Crystal  Symmetry  Case  Method  Remark  Result  observed
Sc5AlN6(100) surface  No. 12  t_film = 13.4 Å  PET-OMAD-S (machine-learned potential)  -  surface energy 1.22 J/m2  -
Mg2Zn5O7  No. 160  Zn-site Al (site 5 of 5), sublattice concentration 1/15  PET-OMat-S (machine-learned potential)  -  substitution energy -2.69 eV  -
TiPtSi2(100) surface  No. 31  t_film = 5.4 Å  DFT (PBE)  -  mean distance to the nearest neighbour 2.477 Å; distance between the film's outermost nuclei 3.837 Å; shortest distance between two atoms 2.396 Å  -
LiInO2  No. 129  Li-site Mn, doped with 25% manganese, biaxially strained by +1.5% in the ordered crystal's own (001) plane  DFT (PBEsol)  doubtful: the moment doesn't fit the electron count, so bands are partly filled on this k-mesh  net spin moment of the cell 4.927 μB; largest spin moment on one atom 4.632 μB  -
Ba2ZrPbO6  No. 87  O-site N (4-fold site), dopant: N, 16.7%  vdW-DF-C09  -  net spin moment of the cell 1 μB; largest spin moment on one atom 0.713 μB  -
In2GaS4  P3m1  sheet, 2 layers  PBE+D3(BJ)  -  cleavage energy 0.31 J/m2  -
ZrSn2Se3S3  -  sheet  rSCAN  doubtful: it includes the strain energy of another functional's geometry  formation energy -0.83 eV/atom  -
Sb4Se3Te3  C2/m  (010) surface, 4.2 Å film  revPBE  -  ionization energy 5.05 eV  -
W2MoSi6(100) surface  No. 12  t_film = 11.8 Å  DFT (PBE)  doubtful: it includes the strain energy of another functional's geometry  surface energy 2.45 J/m2  -
Ni3Al4  C2/m  (001) surface, 9.1 Å film  DFT (PBE)  -  mean distance to the nearest neighbour 2.401 Å; distance between the film's outermost nuclei 7.504 Å; shortest distance between two atoms 2.361 Å  -
In8Te4Se3S  -  sheet  PET-OMat-S (machine-learned potential)  -  formation energy -0.42 eV/atom  -
Hg5S2Se2Te(100) surface  No. 44  t_film = 4.3 Å  DFT (PBEsol)  -  electron affinity 4.28 eV  -
SnSe2  -  neutral Sn on the Se site in a sheet, +0.5% in-plane biaxial strain, 36-atom supercell  DFT (PBE)  doubtful  ionization energy 5.45 eV  -
zinc-blende InAs  F-43m  neutral In vacancy, 32-atom cell, As-rich  DFT (PBE)  -  formation energy 2.51 eV  -
ScAlN2  No. 8  Sc-site Sr (site 2 of 3), dopant: Sr, 8.33%  DFT (PBEsol)  -  net spin moment of the cell 1 μB; largest spin moment on one atom 0.456 μB  -
MgIrAl2  Fm-3m  neutral Ir vacancy, 32-atom cell  r²SCAN+rVV10  doubtful  density of states within about 0.4 eV of the Fermi level 0.235 states/eV per atom  -
ZnTe  No. 186  neutral Te vacancy defect (site 1 of 3), supercell size: 36 atoms, chemical potential limit: Te-rich  PET-OMAD-S (machine-learned potential)  -  formation energy 3.00 eV  -
AlBP2  -  sheet  DFT (PBEsol)  doubtful: the cell and its end members may not have kept one structure  energy of mixing from BP and AlP as such sheets 203.1 meV/atom  -
InGa3O6  No. 146  neutral Ga vacancy defect (site 1 of 3), 40-site supercell, all Δμ = 0 relative to the elemental phases  DFT (PBE)  -  formation energy 8.37 eV  -
WMoSe4  No. 59  sheet, thickness 1 layer  r²SCAN+D3(BJ)  -  mean distance to the nearest neighbour 2.528 Å; height between the outermost atoms 3.326 Å; lattice constant a 3.304 Å; lattice constant b 5.724 Å  -
brookite TiO2(010) surface  -  t_film = 13.9 Å  DFT (PBEsol)  doubtful: it includes the strain energy of another functional's geometry  surface energy 0.95 J/m2  TiO2 (brookite, Pbca): mean surface energy 1 J/m² (calorimetry)
Pt4SiGe  No. 65  -  DFT (PBE)  -  transverse speed of sound in a polycrystal 2.027 km/s; elastic Debye temperature 267.1 K  -
hexagonal close-packed Ni  -  -  DFT (r2SCAN)  -  net magnetic moment 0.71 μB/atom  Ni (fcc, Fm-3m): saturation moment per atom 0.61 μB (0 K)
AlCu  -  (110) film, ~8 Å thick, outermost Al replaced by In  DFT (PBEsol)  -  mean distance to the nearest neighbour 2.559 Å; height between the outermost atoms 7.094 Å; distance from a replaced site to the nearest atom of the rest of the film 2.696 Å  -